When YVOSe2 [C2/m] is calculated with r2SCAN+D3(BJ), the net magnetic moment is 0.40 μB per atom.